First-principles data

At the r²SCAN level, Ba$_8$InIrPt$_2$ (P2/m) shows a zz component of the In electric-field-gradient tensor in its principal axis system of 6.38 ×10²¹ V/m², an EFG asymmetry (In) of 0.55, an In quadrupolar coupling magnitude of 119 MHz and a highest nuclear quadrupole resonance frequency of indium of 19.4 MHz. According to r²SCAN+rVV10, AuCaSb (R3m) has a ⟨V$_{Bader}$⟩(Ca) of 14.3 Å³, a ⟨V$_{Bader}$⟩(Au) of 29.3 Å³ and a ⟨V$_{Bader}$⟩(Sb) of 33.2 Å³. According to r²SCAN, AlHf$_2$Si (Amm2) has a ⟨q$_{Bader}$⟩(Hf) of 1.20 e, a ⟨q$_{Bader}$⟩(Al) of -0.01 e and a ⟨q$_{Bader}$⟩(Si) of -2.39 e. At the r²SCAN shifted to the HSE06 gap+SOC level, BiInPd$_2$Ti$_2$ (I$\bar{4}$2d) shows a long-wavelength index of refraction of 4.90, an electronic part of the relative permittivity (ε$_{el}$) of 24.0, a 589 nm refractive index of 4.17, a Δn(λ → ∞) of 0.022, an optical birefringence at 589 nm of 0.133 and a direct absorption onset at α = 1 μm⁻¹ of 0.96 eV.